Simulation summary

At the MACE-MPA-0 (machine-learned potential) level, monoclinic CoNiCu (space group Cm) shows a lowest zone-center optical phonon frequency (negative if imaginary) of 119.9 cm⁻¹.

At the DFT (PBEsol) level, orthorhombic GaAlAsSb (space group Pmm2) shows a lowest zone-center optical phonon frequency (negative if imaginary) of 63.53 cm⁻¹.